Calculated properties

[r2SCAN+rVV10] clean Al(111) surface, etch step CH3F(g) → CH3 (on 1 Al) + F (on 1 Al) (CH3F breaking its C-F bond), 1.10 nm² slab cell: fluorine-carbon distance in the transition-state geometry, for the bond that breaks = 1.80 Å, ν_imag of the transition state (lower bound) = 718 cm^-1